Computed values

Task: estimate the WC result for Sn substituting for Ga (11-fold site) in YZnGa5 (P4/mmm) (1 in 20).
Answer: electronic density of states near the Fermi level (within about 0.4 eV) 0.365 states/eV per atom

Task: estimate the DFT-HSE06 result for orthorhombic VSnS3Se (Ima2).
Answer: electronic density of states near the Fermi level (within about 0.4 eV) 0.183 states/eV per atom, electron spin polarization in an energy window around EF 75.66 % and maximum spin magnetic moment on a single atom 1.204 Bohr magnetons

Task: estimate the DFT (LDA) result for hexagonal vanadium selenide (VSe2) (P63/mmc).
Answer: electronic density of states near the Fermi level (within about 0.4 eV) 0.688 states/eV per atom, electron spin polarization in an energy window around EF -5.62 % and maximum spin magnetic moment on a single atom 0.608 Bohr magnetons

Q: What does DFT-HSE06 give for B_C (site 6 of 6) in trigonal hafnium niobium aluminum carbide (HfNb7Al2C6) (P3m1) (B doping level: 16.7%)?
A: The electronic density of states near the Fermi level (within about 0.4 eV) is 0.185 states/eV per atom.

Q: What does DFT-r2SCAN give for neutral V_Te (site 1 of 2) in rhombohedral La4AsTe3 (R-3m) (32-atom supercell)?
A: The electronic density of states near the Fermi level (within about 0.4 eV) is 0.603 states/eV per atom.

Task: estimate the OFR2 result for Ga substituting for Zn in Pd2AgZn (P4/mmm) (12.5% Ga).
Answer: electronic density of states near the Fermi level (within about 0.4 eV) 0.256 states/eV per atom

Q: What does r2SCAN+rVV10 give for a neutral Ni-on-Pd antisite (next to 4 Ni, 4 Pd and 4 Sn) in Pd3Ni3Sn2 (Pmmm) (32-atom cell)?
A: The electronic density of states near the Fermi level (within about 0.4 eV) is 0.700 states/eV per atom.

Task: estimate the HISS result for neutral Zr_Pd (next to 8 Pd and 4 Zr) in tetragonal ZrPd6Bi intermetallic (P4/mmm) (32-atom supercell).
Answer: electronic density of states near the Fermi level (within about 0.4 eV) 0.399 states/eV per atom

Q: What does OFR2 give for neutral V_Lu (3-fold site) in hexagonal Lu5Rh3 intermetallic (P63/mcm) (32-atom supercell)?
A: The electronic density of states near the Fermi level (within about 0.4 eV) is 0.629 states/eV per atom.

Task: estimate the OFR2 result for TiNi6Al (P4/mmm).
Answer: electronic density of states near the Fermi level (within about 0.4 eV) 0.772 states/eV per atom

Q: What does DFT-HSE06 give for N_O in tetragonal strontium zirconium aluminum oxide (Sr2ZrAlO6) (I4/mmm) (1 of 18 replaced)?
A: The electronic density of states near the Fermi level (within about 0.4 eV) is 0.140 states/eV per atom.

Q: What does DFT-r2SCAN give for Cu_Ir (14-fold site) in tetragonal magnesium iridium zinc boride (Mg2Ir5ZnB2) (P4/mbm) (1 of 20 replaced)?
A: The electronic density of states near the Fermi level (within about 0.4 eV) is 0.302 states/eV per atom.

Task: estimate the DFT-PBEsol result for cubic RhAl2 intermetallic (Fm-3m).
Answer: electronic density of states near the Fermi level (within about 0.4 eV) 0.451 states/eV per atom

Q: What does DFT-HSE06 give for monoclinic ruthenium platinum palladium silicide (Ru3PtPd2Si3) (Pm)?
A: The electronic density of states near the Fermi level (within about 0.4 eV) is 0.450 states/eV per atom.

Q: What does vdW-DF-cx give for Re_Bi in anti-ThCr2Si2-type La2BiO2 (1 of 5 replaced)?
A: The electronic density of states near the Fermi level (within about 0.4 eV) is 0.251 states/eV per atom, the electron spin polarization in an energy window around EF is -41.19 %, the total spin moment per cell is 3.076 Bohr magnetons and the maximum spin magnetic moment on a single atom is 2.258 Bohr magnetons.

Q: What does DFT-HSE06 give for neutral H_i in tetragonal Ba2SnBi2 intermetallic (P4/mbm) (30-atom supercell)?
A: The electronic density of states near the Fermi level (within about 0.4 eV) is 0.381 states/eV per atom.

Task: estimate the DFT-r2SCAN result for tetragonal barium arsenide (Ba2As) (I4/mmm).
Answer: electronic density of states near the Fermi level (within about 0.4 eV) 0.526 states/eV per atom

Q: What does HSE12s give for 1T-PtSe2 (P-3m1) (remark: doubtful: the average over energy may be far from the value at the Fermi level itself, and can even change the other way)?
A: The electronic density of states near the Fermi level (within about 0.4 eV) is 0.132 states/eV per atom.

Q: What does optB88-vdW give for orthorhombic Ba2CuSn3 intermetallic (Fmmm)?
A: The electronic density of states near the Fermi level (within about 0.4 eV) is 0.371 states/eV per atom.

Q: What does DFT-HSE06 give for neutral V_Ti (site 1 of 3) in trigonal titanium chromium aluminum carbide (Ti3CrAl2C2) (P3m1) (32-atom supercell)?
A: The electronic density of states near the Fermi level (within about 0.4 eV) is 0.308 states/eV per atom, the electron spin polarization in an energy window around EF is -6.20 % and the maximum spin magnetic moment on a single atom is 2.016 Bohr magnetons.

Task: estimate the DFT-PBEsol result for monoclinic Cu4Ag3In3Sn2 intermetallic (Cm).
Answer: electronic density of states near the Fermi level (within about 0.4 eV) 0.357 states/eV per atom

Q: What does rev-vdW-DF2 give for neutral Rh_Hf in trigonal Hf3Rh2In3 intermetallic (P31m) (48-atom supercell)?
A: The electronic density of states near the Fermi level (within about 0.4 eV) is 0.472 states/eV per atom.

Q: What does DFT-PBEsol give for Fe_Al in cubic MnCo2Al intermetallic (Fm-3m) (1 of 8 replaced)?
A: The electronic density of states near the Fermi level (within about 0.4 eV) is 0.626 states/eV per atom, the electron spin polarization in an energy window around EF is 69.30 %, the total spin moment per cell is 37 Bohr magnetons and the maximum spin magnetic moment on a single atom is 2.690 Bohr magnetons.

Q: What does DFT-PBEsol give for Hf_Y (site 1 of 2) in tetragonal yttrium silicide (YSi3) (I4/mmm) (Hf doping level: 12.5%)?
A: The electronic density of states near the Fermi level (within about 0.4 eV) is 0.381 states/eV per atom.